Simulation summary

[HSE06 (partly with r2SCAN force constants) + T-matrix and Boltzmann transport] 4H-SiC (P6_3mc), Ni_Si, polytype 4H, Si h-site, defect charge -1, spin 2S = 3, no carrier-phonon scattering, N_def = 1×10²⁰ cm⁻³, orientational average (remark: the same calculation in r2SCAN missed its lab check on dopants that give free carriers; the defect's scattering is probably a little low; leaves out scattering by the defect's spin or reorientation; from a small supercell, whose images affect the defect strongly): lattice thermal conductivity at 300 K (with only the defect's force-constant change) = 349 W/(m K)